tetragonal Fe2MnNi2Pt (space group P4mm, tetragonal), Va_Fe⁰ (next to 4 Fe, 4 Ni and 4 Pt), 54-atom host supercell by r²SCAN (remark: not the ground state) -> average DOS within approximately ±0.4 eV of the Fermi level 0.670 states/eV per atom, DOS spin polarization near E_F -54.57 %, net magnetic moment of the simulation cell (spin only) 104.7 Bohr magnetons, largest local spin magnetic moment μ_spin 3.903 Bohr magnetons